DFT results

Formula, Case, Method, Remark, Result
bare Cu(111) slab, "bis(2,4-dimethylpentadienyl)ruthenium adsorbed, 1.48 nm² surface unit cell", r²SCAN+rVV10, -, "change in the cell's dipole moment on adsorption (positive if its positive end points outward) 0.85 e Å; Φ(with adsorbate) − Φ(without adsorbate) -1.04 eV; ZPVE contribution to the adsorption energy -0.05 eV; ΔS_ads (harmonic, 250 °C, 1 bar) -177 J/(mol K)"
clean TiN(100), "reaction Co(CO)3(NO) → Co(CO)3* + NO*, 1.16 nm² surface unit cell", optB88-vdW//r²SCAN+rVV10, r2SCAN+rVV10 missed its lab check on barriers; its electronic state is in doubt; the adsorbed molecule has a nearly broken bond; the saddle may be that of another motion, reaction barrier from the adsorbed state 1.16 eV
a-HfO2 (6.7 OH/nm²), "reaction [C5H7O2]* + Hf(NEtMe)4 → NEtMe* + [C5H7O2]Hf(NEtMe)3* (Hf(NEtMe)4 = tetrakis(ethylmethylamido)hafnium) at a full inhibitor layer of acetylacetone (enol) (bound by Hacac + OH* → C5H7O2* + H2O; 3.3 per nm²), less one molecule per cell,, surface cell area 1.19 nm², p = 10 Pa", transition-state theory on r²SCAN+rVV10, "not checked against measurements; crowded by its periodic images; from a constrained structure, not a true saddle; one patch of a glass that a learned potential made; other bonds change too; with estimated vibrations", "log10 of the net rate per site in s⁻¹ at 350 °C, ignoring competing reactions -20.2"
bare W(110) slab, "reaction MoO2(acac)2 → MoO(acac)2* + O* (MoO2(acac)2 = bis(acetylacetonato)dioxomolybdenum) at a full inhibitor layer of (dimethylamino)trimethylsilane (bound by SiMe3(NMe2) → SiC5H14N* + ½ H2; 2.0 per nm²), 1.48 nm² surface unit cell", optB88-vdW//r²SCAN+rVV10, "not checked against measurements; the inhibitors move aside, over an unknown barrier", "ΔE‡ relative to the separated reactants -1.62 eV; reaction barrier from the adsorbed state 0.86 eV; inhibitor-induced shift in transition-state energy (inhibited minus uninhibited surface, each at its best site) 3.83 eV; ΔE_rxn (separated reactants → adsorbed products) -3.00 eV"
"Si0.5Ge0.5(100)-(2×1), with one Cl on each dimer atom", "reaction Cl* + PH2(tBu) → PH(tBu)* + HCl (PH2(tBu) = (tert-butyl)phosphine), 1.22 nm² cell", r²SCAN+rVV10, one random arrangement of the alloy, dTS(H–Cl) of the bond formed in the reaction 1.30 Å; dTS(P–Ge) of the bond formed in the reaction 2.33 Å; dTS(H–P) of the bond cleaved in the reaction 2.57 Å; dTS(Cl–Ge) of the bond cleaved in the reaction 3.69 Å; lower bound on the imaginary frequency of the transition state 266 cm⁻¹; zero-point energy difference between the transition state and the separated reactants 0.00 eV
"amorphous SiO2 with 4.1 OH per nm², carrying the product of O-H* + Mo(MeCp)(CO)2(NO) → O-Mo(CO)2(NO)* + MeCpH", "reaction Mo(CO)2(NO)* + H2 → Mo(CO)(NO)(H2)* + CO, 1.45 nm² surface unit cell", optB88-vdW//r²SCAN+rVV10, not checked against measurements; one patch of a glass that a learned potential made; the slab has a lower form, ΔE_rxn (separated reactants → adsorbed products) 1.17 eV; reaction energy from the separated reactants to the separated products 1.54 eV; ΔE_des (gaseous product) 0.38 eV
bare Ru(0001), "TiBr4 adsorbed on a full inhibitor layer of butanethiol (bound by BuSH → C4H9S* + ½ H2; 5.7 per nm²), 1.57 nm² cell", rev-vdW-DF2//r²SCAN+rVV10, not checked against measurements, E_ads of the molecule (negative = bound) -0.65 eV
amorphous-like RuO2 layer on Ru(0001) with 3.8 surface OH per nm² (modelling Ru's native oxide), "reaction [C4H9S]* + MoCl5 → Cl* + [C4H9S]MoCl4 at a full inhibitor layer of butanethiol (bound by BuSH + OH* → C4H9S* + H2O; 3.8 per nm²), less one molecule per cell,, 1.57 nm² surface unit cell", optB88-vdW//r²SCAN+rVV10, "not checked against measurements; from a constrained structure, not a true saddle; its electronic state is in doubt; one patch of a glass that a learned potential made; the adsorbed precursor is ionized, so this holds only at about one per cell; the reference layer relaxed to a lower form", reaction barrier from the adsorbed state 0.19 eV